Computed values

compound	symmetry	case	theory	remark	result
MgY2Pd3Al4	P-4m2	neutral missing Pd atom (V_Pd) (8-fold site), supercell size: 40 atoms	PBEsol	-	mean density of states in a window of roughly ±0.4 eV centred on EF 0.582 states/eV per atom
GaAl4NAs4	Cm	-	r2SCAN+D3(BJ)-ATM	-	formation energy -0.58 eV/atom
Ag4CdGe2S7	Cc	-	rev-vdW-DF2	doubtful: it includes the strain energy of another functional's geometry	formation energy -0.34 eV/atom
Pt6PdAl	P4/mmm	neutral missing Al atom (V_Al), 32-atom supercell, referenced to the pure elements	PBEsol	doubtful	ΔEf 3.67 eV